Task: estimate the r2SCAN+rVV10 result for initially bare RuAl(110), after adsorbing 1.0 S per nm² (1.00 nm² cell) (remark: from a provisional projection; r2SCAN+rVV10's magnetism here may be an artefact).
Answer: mean S-Ru ICOHP (added S bonded to 1 Al and 2 Ru) -3.52 eV, mean S-Ru bond order ICOBI (added S bonded to 1 Al and 2 Ru) 0.60, mean S-Al ICOHP (added S bonded to 1 Al and 2 Ru) -4.27 eV and mean S-Al bond order ICOBI (added S bonded to 1 Al and 2 Ru) 0.58